We ran MVS on the (001) surface of In2VO5 [Cmcm] (10.3 Å film) and found that its magnetic moment is 0.12 Bohr magnetons per atom.